Computed values

Formula & Symmetry & System & Theory & Remark & Result \\
\hline
beta-Ga2O3 & C2/m & vacancy of Ga next to interstitial H, charge -2, at a 4-fold site of Ga, 4-fold site of Ga and a 4-fold site of Ga, C1 symmetry & DFT-r2SCAN & - & H-O bond distance at the defect site 0.972 angstrom; H...O separation between the hydrogen of the defect and the closest acceptor it points towards 2.086 angstrom; net spin magnetic moment 0 μB \\
amorphous Si3N4 with 4.3 NH2 and 4.3 NH per nm² & - & reaction Mo(CO)6 → MoC6O6(NH2)* (in which the surface's Si-N bond parts, with what it took from the surface in brackets), 1.16 nm² cell & HSE06-D3(BJ)//r²SCAN+rVV10 & r2SCAN+rVV10 missed its lab check on barriers; its edge-sharing tetrahedra may be unusually reactive; one patch of a glass that a learned potential made; the slab has a lower form & activation energy Ea referenced to the adsorbed state 1.55 eV; ETS relative to the separated reactants 0.88 eV \\
an isolated pair of neutral Ge and Ir atoms & - & lowest electronic state found, relative to the separate atoms & scalar-relativistic LDA & not checked against measurements; lacks spin-orbit coupling, which matters here & V(r = 1 Å) 182.8 eV; V(r = 1.1 Å) 112.8 eV; V(r = 1.2 Å) 68.36 eV; V(r = 1.3 Å) 40.41 eV; V(r = 1.4 Å) 22.64 eV; V(r = 1.5 Å) 11.29 eV \\
H2S on amorphous SiO2 with 2.1 trimethylsiloxy (OSiMe3) and 2.1 OH groups per nm² & - & coverage 0.69 per nm², intact & HSE06-D3//r²SCAN+rVV10 & not checked against measurements; one small patch, and a learned potential made the glass; the surface is metastable, as it has a lower form & adsorption energy, defined as E(adsorbate/surface) − E(surface) − E(free adsorbate) -0.39 eV \\
gas-phase reaction Ru(EtCp)(dmpd) → Ru(dmpd) + EtCp & - & dmpd: 2,4-dimethylpentadienyl & a collision-limit estimate on ωB97M-V//PBE0-D3(BJ) with Lindemann falloff & not checked against measurements & decadic logarithm of the maximum rate coefficient in s⁻¹ at 300 °C in 100 Pa of N2 -25.2 \\
gas-phase dissociative ionization e⁻ + SnH2(NMe3) → SnH2 + NMe3⁺ + 2 e⁻ & - & - & ωB97M-V//ωB97X-D3(BJ) & not checked against measurements & minimum energy thermochemically required for the reaction at 0 K 8.75 eV \\
Ru(0001) surface with a 1/4 ML p(2×2) oxygen adlayer in hcp hollow sites & - & B atom (bonded to 3 F, and to O of the surface) of intact adsorbed BF3, coverage 0.99 per nm² & r²SCAN on r²SCAN+rVV10 geometries & - & ground-state QTAIM charge of B 2.45 e; Q_Bader of B (final state, incl. core-hole charge) 2.24 e; Bader electrons gained by the adsorbate upon core-hole creation (overestimates the charge transfer) 0.60 \\
InGaZnO4 in the amorphous state & - & Ga atom (neighbours O at 1.81, 1.84 and 1.87 Å; nearest metal Ga at 2.87 Å; 1.84 Å from the defect) with the most spin in its sphere at an O vacancy (charge +1; the missing O was bonded to 1 In, 2 Ga and 1 Zn; nearest metals Ga at 1.8 Å, Zn at 2.1 Å, In at 2.3 Å, Ga at 2.3 Å and Ga at 3.4 Å) & DFT-r2SCAN & a learned potential made the glass; it may ionize in a larger cell; this form is never the stable one in HSE06 & s-channel spin population in the atom's projector augmented-wave sphere 0.081 electrons; p-projected spin density integrated over the atomic PAW sphere 0.079 electrons; l = 2 spin population in the atom's PAW augmentation sphere 0.008 electrons \\
amorphous In-Ga-Zn-O (In:Ga:Zn = 10:1:1) & - & In atom (bonded to 6 O; 2.55 Å from the defect) at interstitial H (charge +1; as a hydroxyl; nearest metals In at 2.5 Å, In at 2.6 Å, Zn at 2.8 Å, In at 3.1 Å and Ga at 3.3 Å) & DFT-r2SCAN & such values missed their lab check, which had only other elements; a learned potential made the glass & quadrupole coupling constant C_Q of ¹¹⁵In 129 MHz; EFG asymmetry parameter η 0.68 \\
AlN(10-10), with one OH on each top Al and one H on each top N & - & reaction O-H* + HfCl4 → O-HfCl3* + HCl (first ligand exchange), 0.93 nm² cell & RPBE//r²SCAN+rVV10 & not checked against measurements; other bonds change too & reaction energy with both reactants and products at infinite separation -0.13 eV \\
O vacancy plus added NH near the interface between amorphous Al2O3 and the amorphous InGaZnO4 beneath it & - & 1.5 Å into the amorphous InGaZnO4 from interface 1 & DFT-HSE06 & one site in one model; the passivant doesn't stay bonded at the defect; this method missed its lab check & isotropic HFCC (14N) of the atom with the largest spin population, charge state +4 20.7 MHz \\
gas-phase reaction NHCHCHNH → NHCHCNH + H & - & - & RPBE//PBE0-D3(BJ) & not checked against measurements & reaction enthalpy at 298 K 351.1 kJ/mol \\
a-HfO2 slab with 6.7 surface OH per nm² & - & reaction O-H* + Hf(NEtMe)4 → O-Hf(NEtMe)3* + HNEtMe (Hf(NEtMe)4 = tetrakis(ethylmethylamido)hafnium) at a full inhibitor layer of (dimethylamino)trimethylsilane (bound by SiMe3(NMe2) + H* → SiC3H9* + C2H7N; 2.5 per nm²), less one molecule per cell,, 1.19 nm² cell & ωB97M-V//r²SCAN+rVV10 & not checked against measurements; one patch of a glass that a learned potential made; the top may be a constrained point on the way into the layer & ETS relative to the separated reactants -0.90 eV; ΔETS, inhibited minus uninhibited surface, each at its best site 1.35 eV \\
wurtzite GaN with Sc on 58.3% of the cation sites & - & stress-free, one quasi-random Sc28Ga20N48 cell & r²SCAN+rVV10 & - & mean basal-plane Born effective charge of Sc (⊥ c) 3.09 e; average Born effective charge of Sc along the c axis 3.43 e; mean basal-plane Born effective charge of Ga (⊥ c) 2.82 e; average Born effective charge of Ga along the c axis 2.94 e; mean basal-plane Born effective charge of N (⊥ c) -2.98 e; average Born effective charge of N along the c axis -3.22 e \\
one V atom on free-standing graphene bearing a double vacancy with 4 rim substitutions alternating between N and O & - & at the transition state for passing through & r²SCAN+rVV10 & - & deformation energy of the sheet 0.64 eV \\
free-standing (001) slab of tetragonal (P42/nmc) ZrO2 with 6 cation layers & - & indexed on a 3.6 × 3.6 × 5.2 Å cell, 2×1 cell, bare & HSE06 on r²SCAN+rVV10 geometries & not checked against measurements; the k-mesh can miss a band edge & electron affinity from the bulk CBM, averaged over both surfaces 3.14 eV \\